Calculated properties

Formula; Space group; Method; Result
Ba₂GaO₅Sc; Imma, orthorhombic; NEVPT2; "energy of the ⁴T2 crystal-field band of trivalent chromium 1.69 eV; Cr³⁺ ⁴T1(F) band energy 2.71 eV"
Hf₂S(10-10) surface; P6₃/mmc, hexagonal; r2SCAN+rVV10; E_surf 2.08 J/m2